Calculated properties

Formula  Space group  System  Method  CBM effective mass [m_0]
HfZrSnS6  P3m1  +1% biaxial strain in the (0001) plane  LDA  0.52